{"formula": "methylated amorphous SiO2 as a model for SiOCH, with 2.8 Si–CH3 nm⁻² and 1.4 OH nm⁻²", "case": "reaction OH* + MeSO3H → O3SMe* + H2O (MeSO3H = methanesulfonic acid), lateral cell area: 1.45 nm²", "xc": "ωB97M-V//r2SCAN+rVV10 with a CCSD(T) cluster correction", "remark": "not checked against measurements; one patch of a glass that a learned potential made; the slab may have a lower form", "reaction energy (from the separated reactants to the adsorbed products) [eV]": -0.71, "reaction energy (from the separated reactants to the separated products) [eV]": -0.33, "desorption energy of the gaseous product [eV]": 0.37}
{"formula": "non-crystalline SiC hydrogenated to 42 at.% H (cell formula Si40C44H60)", "case": "reaction Si-H + HCl → Si-Cl + H2 of one molecule with one Si-H bond, mean value for 3 representative bonds", "xc": "r2SCAN+rVV10", "remark": "this method missed its lab check on reaction energies; the glass is a bond-switching model", "reaction energy (from the free gas and the empty glass, with the by-product removed to the gas, negative if favourable) [eV]": -0.31}
{"formula": "elementary step CH3I* → CH3* + I* on the Si-terminated (210) surface of TiSi (cell with b < c < a)", "xc": "r2SCAN+rVV10//rev-vdW-DF2", "remark": "not checked against measurements", "reaction energy (each species adsorbed separately) [eV]": -0.95}
{"formula": "CH3N(C)CH2C* → CH3N(C)CHC* + H* on Ni(111)", "xc": "r2SCAN+rVV10//rev-vdW-DF2", "remark": "not checked against measurements", "reaction energy (each species adsorbed separately) [eV]": -0.06}
{"formula": "BHCl2* → BHCl* + Cl* on Co(0001)", "xc": "optB88-vdW//rev-vdW-DF2", "remark": "not checked against measurements", "reaction energy (each species adsorbed separately) [eV]": -0.55}
{"formula": "fluorine-passivated Si(100)-2×1 surface with one fluorine atom on each dimer atom", "case": "etch step (*Si)SnF3 + *Si-F → *Si + *Si + SnF4(g) (SnF4 leaving, with a neighbour's F; once the site has reacted with 2 F2; Sn in place of the reacting Si atom), periodic slab with a lateral area of 1.18 nm²", "xc": "r2SCAN+rVV10", "remark": "this method missed its lab check on desorption; may include the relief of strain in an etched pit", "reaction energy (to the separated products) [eV]": 3.20}
{"formula": "SiCl2F2* dissociation to SiClF2* + Cl* over the Ru/Si-terminated CsCl-type RuSi(110) slab", "xc": "rev-vdW-DF2", "remark": "not checked against measurements", "reaction energy (each species adsorbed separately) [eV]": -0.97}
{"formula": "clean ruthenium (0001) surface", "case": "reaction Hf(NEtMe)4 → Hf(NEtMe)3* + NEtMe* (Hf(NEtMe)4 = tetrakis(ethylmethylamido)hafnium), lateral cell area: 1.01 nm²", "xc": "optB88-vdW//r2SCAN+rVV10", "remark": "not checked against measurements", "reaction energy (from the separated reactants to the adsorbed products) [eV]": -2.42}